Computed values

The etch step (*Ge)2(*GeBr)GeBr + H2O(g) → (*Ge)2(*GeBr)Ge(OH) + HBr(g) (H2O replacing Br) on Ge(100)-(2×1), with one Br on each dimer atom (1.28 nm² cell) was studied in r²SCAN+rVV10 (remark: its k-points omit Γ, so the gap may be too wide), where its slab LUMO energy vs. vacuum after reaction, with any gas-phase product removed equals -4.75 eV.